compound  symmetry  system  method  remark  surface energy σ [J m-2]
ordered Hg0.2Zn0.8Se  No. 4  (100) facet  r2SCAN+rVV10  -  0.43
As2TeSeS  No. 14  (010) facet  r2SCAN+rVV10  -  0.17
terbium tin boride (Tb3SnB)  No. 221  (310) facet  r2SCAN  -  1.30
ScZrFe4  F-43m  (331) surface  r2SCAN  -  2.39
manganese hafnium oxide (MnHfO3)  No. 185  (11-20) facet  r2SCAN+U  -  1.06
thallium tin sulfide (Tl2Sn2S3)  No. 199  (211) facet  r2SCAN+rVV10  perhaps lowered by a distortion  0.27
iron silicide (Fe13Si2)  No. 2  (010) facet  r2SCAN  -  2.22
Heusler TiFe2Sb  -  (111) facet  r2SCAN  -  1.49
strontium nickel oxide (Sr10Ni5O19)  No. 71  (001) facet  r2SCAN  -  0.63
double perovskite CrFeBi2O6  -  (01-12) facet  r2SCAN+U  -  0.77
intermetallic ZrRh4Ir  No. 216  (110) facet  r2SCAN  perhaps lowered by a distortion  1.57
N3H12Ta3Cl10  No. 166  (10-11) facet  r2SCAN  -  0.09
copper rhenium chloride (Cu2ReCl6)  No. 147  (01-12) facet  r2SCAN+rVV10  -  0.21
Fe2Zn3SiS8  No. 81  (100) facet  r2SCAN  may be polar  0.79
P4O9  No. 11  (100) facet  r2SCAN+rVV10  -  0.17
TiMnH  P4/mmm  (101) surface  r2SCAN  -  1.82